Computed values

Within r²SCAN, the (1 1 0) facet of sodium iodide (NaI) (space group Fm$\bar{3}$m, no. 225) (9.1 Å thin film) is found to have a surface energy σ of 0.23 J/m². Within revPBE, ordered Sc$_{0.5}$In$_{0.5}$N(1 1 0) surface (space group P4/mmm, no. 123) (6.8 Å thin film) (remark: doubtful: it includes the strain energy of another functional's geometry) is found to have a surface energy σ of 0.74 J/m². Within WC, the (11-20) surface of KO3Br (space group R3m) (11.8 Å film) is found to have an electron affinity (EA) of 2.52 eV. Within PET-OMAD-S+D3(BJ) (machine-learned potential), ScSbSe$_2$Te (space group R3m, no. 160) is found to have an enthalpy of formation of -0.91 eV atom⁻¹. Within PBE+D3(BJ), a sheet of Ge2CO2 (space group I-4m2) (1 layer) is found to have an average nearest-neighbor distance ⟨d$_{NN}$⟩ of 1.847 Å, a geometric thickness (center to center of the outermost atoms) of 4.207 Å and a cell parameter a of 3.117 Å. ordered Sn$_{0.5}$Si$_{0.5}$O$_2$ (space group Cmmm, no. 65) was studied in MACE-MPA-0 (machine-learned potential), where its bulk modulus K equals 227 GPa. A neutral Ba vacancy (VBa) in Ba$_2$BiSb$_2$ (space group C2/m, no. 12) (simulation box of 25 atoms) was studied in GGA-PBEsol, where its average nearest-neighbor outward relaxation at the defect site equals 0.005 Å and its largest displacement of a host atom equals 0.116 Å. HfTi$_2$N$_3$(0 1 0) surface (space group C2/c, no. 15) (4.6 Å thin film) was studied in GGA-PBEsol, where its surface energy σ equals 3.12 J/m². Sc9B3In2Sn (space group P-3m1) was studied in PW91, where its volume per atom equals 20.4 Å3/atom. monoclinic disilver carbonate(0 0 1) surface (5.0 Å thin film) was studied in GGA-PBE, where its electron affinity (EA) equals 4.31 eV. Within PET-OMAD-S+D3(BJ) (machine-learned potential), HfSnS2Se2 (space group P2/m) (remark: without LO-TO splitting) is found to have an ω$_{max}$(Γ) of 317 cm-1. Within GGA-PBEsol, a neutral As antisite on the In site (AsIn) (next to 2 As and 2 P) in ordered InP$_{0.25}$As$_{0.75}$ (space group Amm2, no. 38) (simulation box of 32 atoms) is found to have an average nearest-neighbor outward relaxation at the defect site of -0.018 Å and a largest displacement of a host atom of 0.038 Å. Within PW91, wurtzite cadmium(II) telluride(10$\bar{1}$0) surface (space group P6$_3$mc, no. 186) (4.0 Å thin film) is found to have an electron affinity (EA) of 3.45 eV. In the lab, CdTe (zinc blende, F-43m) shows an electron affinity of 4.3 eV. TiSnSe$_2$Te$_2$ (space group Pm, no. 6) was studied in LDA (remark: doubtful: it includes the strain energy of another functional's geometry), where its enthalpy of formation equals -0.54 eV atom⁻¹. zinc-blende ZnSe was studied in PET-MAD-S 1.6 (machine-learned potential), where its frequency of the highest optical mode at Γ in the computed cell equals 211.2 cm-1. Within r²SCAN+D3(BJ)-ATM, ZrTaNb$_2$N$_4$(11$\bar{2}$0) surface (space group P3m1, no. 156) (6.0 Å thin film) is found to have a DOS near E$_F$ (about ±0.2 eV) of 0.559 states/eV per atom.